crystal; symmetry; case; functional; result
Co2NbMg(110) slab; P4/mmm, No. 123; 4.3-Å-thick slab; HSE06; total magnetic moment per atom 0.37 μB per atom
Al3BN2P2; P3m1; -; PET-MAD-S 1.6 (machine-learned potential); formation energy -0.79 eV atom⁻¹